First-principles data

1. hafnium titanium chromium nitride (Hf₂TiCrN₄) (#74), Imma order with 62% unlike pairs: DFT-PBEsol density of electronic states g(E) within roughly 0.4 eV on either side of the Fermi level 0.433 states/eV per atom, spin polarization around the Fermi energy -11.20 %, maximum atom-resolved spin moment 1.263 μ_B, energy relative to the Cmmm ordering -11.51 meV/atom
2. HfTiTl4Al6 (I-42m): rev-vdW-DF2 density of electronic states g(E) within roughly 0.4 eV on either side of the Fermi level 0.456 states/eV per atom
3. C₁₂H₁₂Cl₄AgN₂ (#2): rev-vdW-DF2 (remark: doubtful: a missing or small moment may come from starting with too little spin, or none) density of electronic states g(E) within roughly 0.4 eV on either side of the Fermi level 0.083 states/eV per atom
4. MoNb₅C₃N₃ (#156): DFT-HSE06 density of electronic states g(E) within roughly 0.4 eV on either side of the Fermi level 0.293 states/eV per atom
5. Fe₆W₂SiGe₃ (#107): DFT-r2SCAN density of electronic states g(E) within roughly 0.4 eV on either side of the Fermi level 0.541 states/eV per atom
6. Ir-Ni-Ag-Al compound IrNi₃Ag₆Al₂ (#156): r2SCAN+rVV10 density of electronic states g(E) within roughly 0.4 eV on either side of the Fermi level 0.553 states/eV per atom
7. Hf2ZrPd4Ge2Si2 (Immm): WC density of electronic states g(E) within roughly 0.4 eV on either side of the Fermi level 0.331 states/eV per atom
8. L10 MnPt, +3% biaxial strain in the (100) plane, other dimensions held: HSE03 (remark: doubtful: the run may have ended in a false, metastable or unconverged electronic or spin state) density of electronic states g(E) within roughly 0.4 eV on either side of the Fermi level 0.296 states/eV per atom
9. MgLa2Co2 (Cmmm), spins ferromagnetic: optB88-vdW density of electronic states g(E) within roughly 0.4 eV on either side of the Fermi level 1.147 states/eV per atom, spin polarization around the Fermi energy -21.57 %, maximum atom-resolved spin moment 0.745 μ_B
10. W₃NbSe₆Te₂ (#156): r2SCAN+D3(BJ) density of electronic states g(E) within roughly 0.4 eV on either side of the Fermi level 0.254 states/eV per atom
11. Mg-Mn-Ga compound Mg₂MnGa₃ (#166): DFT-r2SCAN density of electronic states g(E) within roughly 0.4 eV on either side of the Fermi level 0.302 states/eV per atom, maximum atom-resolved spin moment 3.159 μ_B
12. Y2Co6Al3B (P-6m2): PBEsol+SOC density of electronic states g(E) within roughly 0.4 eV on either side of the Fermi level 1.010 states/eV per atom, maximum atom-resolved spin moment 0.263 μ_B, highest atom-resolved orbital moment mL in absolute value 0.022 μ_B